Computed values

HSE06@PBE run on SrPbF4 (11-20) (No. 166), 4.2 Å thick film finished: theoretical Eg^dir = 6.673 eV